First-principles data

Crystal, Space group, Case, Theory, Result
ordered In0.75Ga1.25O3, "Ia-3d, No. 230", Ni at an interstitial site (Ni_i), "r2SCAN, against HSE06's band edges", depth of the deepest CTL from the closest band edge 1.23 eV
Pd3Au2, "P2_1/m, No. 11", -, DFT-r2SCAN, mean formation energy of a set of vacancies 1.06 eV